Computed values

ZrO2 [P42/nmc]
functional: PW91
calculated lowest direct band-gap energy E$_{dir}$: 4.134 eV
measured: ZrO2 (tetragonal, P42/nmc): smallest direct gap 5.87 eV (film, nanostructure, 5 nm layers in Al2O3 nanolaminate, Al2O3 absorption subtracted, optical transmission and reflection)